Computed values

| Compound | Symmetry | System | Method | V0 (RPBE) [Å3/atom] | ΔEf (RPBE) [eV/atom] |
|---|---|---|---|---|---|
| Cl2 Li3 N3 | C2/m | compare: mixture | RPBE | 15.64 | -0.867 |
| Co1 Si3 Sr1 | I4mm | compare: mixture | RPBE | 17.43 | -0.353 |
| Al1 B2 Ti2 | P6̄m2 | compare: mixture | RPBE | 12.36 | -0.776 |
| Ag5 Ca1 P1 | P4/nmm | compare: mixture | RPBE | 19.92 | -0.267 |